At the r2SCAN+U level, tetragonal VO2 in No. 82 shows a maximum atomic magnetic moment μ_max of 1.23 μ_B, a J_s of 0.17 T and a FM stabilisation energy against the most favourable competing order of 13 meV per magnetic atom. At the r²SCAN level, B2 RuSi shows a crystal density of 8.67 g/cc, an energy of cohesion of 6.13 eV per atom and an electronic density of states at the Fermi level N(E_F) of 0.12 per eV per atom. As measured, it has a density of 8.5 g/cm³ (β, B2). At the r²SCAN level, tetragonal Mn3TiN3 in No. 123 shows a formation energy per atom of -0.94 eV per atom. At the BEEF-vdW level, orthorhombic ScTa6Ge in No. 63 (compare: mixture) shows a DFT formation energy E_form (BEEF-vdW) of -0.182 eV per atom, a σ(ΔE_f) over the BEEF-vdW ensemble of 0.036 eV per atom, a spread of ΔE = E − E(competing-phase mixture) of 26 meV/atom and a fraction of the ensemble in which it is lower in energy than the mixture of competing phases of 11 %. At the r²SCAN level, tetragonal Ti2VAl in No. 123 shows a formation energy per atom of -0.26 eV per atom. At the r2SCAN+U level, rhombohedral LiCaCu3Os3O12 in No. 148 shows an incompressibility of 178 GPa. According to r2SCAN+rVV10, orthorhombic Mg2HgO3 in No. 59 has a computed min. direct gap of 1.61 eV. According to r²SCAN, tetragonal YThCo2 in No. 109 has a net spin moment of 0.00 Bohr magnetons per atom. According to r²SCAN, WMn2B2 in Cmmm has a formation energy per atom of -0.34 eV per atom. At the r2SCAN+rVV10 level, orthorhombic In2GeSe5 in No. 62 shows a crystal density of 5.03 g/cc, a decomposition energy ΔE_d (compound minus competing phases) of 124 meV/atom and an energy of cohesion of 3.27 eV per atom. According to r²SCAN, a (100)-oriented surface of tetragonal BaAl2S4 in No. 97 has a surface formation energy of 0.27 J/m². According to r²SCAN, orthorhombic NaFeGeO4 in No. 62 has an incompressibility of 142 GPa. At the r²SCAN level, TaNb4Fe4Ge4 in I4/m shows an incompressibility of 182 GPa. According to r2SCAN+U+rVV10, monoclinic VSbO4Se in No. 4 has an average volume per atom of 17.4 A^3/atom. At the diffusion Monte Carlo on cohesion (with LDA's fixed nodes) level, orthorhombic Cs3SI in No. 62 shows an E_coh (DMC) of 2.76 eV per atom. At the SCAN level, rock-salt BaS in Fm-3m shows a computed min. direct gap of 2.68 eV. As measured, it has a smallest direct gap of 3.94 eV (NaCl type, single crystal, 2 K, direct gap at X point).